DFT results

1. La2AgCuSi2 (P-6m2), Cd substituting for Ag, 1 in 4: PBE+D3 density of states N(E) averaged over approximately E_F ± 0.4 eV 0.668 states/eV per atom
2. Ni2Al5 (P63/mmc): optB88-vdW density of states N(E) averaged over approximately E_F ± 0.4 eV 0.343 states/eV per atom